First-principles data

When an H atom (neighbours Ga at 1.54 Å (which has 3 O); nearest O at 2.70 and 2.80 Å) at an O vacancy holding one H (charge -1; as H on metal; the missing O was bonded to 2 In and 1 Ga; nearest metals In at 1.8 Å, Ga at 2.1 Å, In at 2.4 Å, In at 3.5 Å and Ga at 3.5 Å) in amorphous InGaZnO4 (cooled at 270 K/ps) is calculated with DFT (r2SCAN) (remark: such values missed their lab check, which had only other elements; a learned potential made the glass; it may ionize in a larger cell; metals trap two of the electrons, and in HSE06 such forms are almost never as stable as charge +1), the quadrupole coupling C_Q of ²H is 0.080 MHz and the field-gradient asymmetry η is 0.01.
We ran RPBE at r2SCAN's lattice on the point defect Cᵢ in α-quartz silica (charge 0, C1 symmetry, local vibrational mode: the 2nd highest of 2, an asymmetric Si-C-Si stretch, in a phonon gap) (remark: its lab check passed, but had no case like this) and found that its harmonic wavenumber is 996 cm-1.